ωB97X-D3(BJ) gives gaseous Mo(O2CH)⁻ (septet, anion of: (formato)molybdenum) (remark: a ground state's spin is unsure) a distance between the central Mo atom and a coordinating O atom of 2.593 angstrom and a θ(O–Mo–O) of 51 degrees.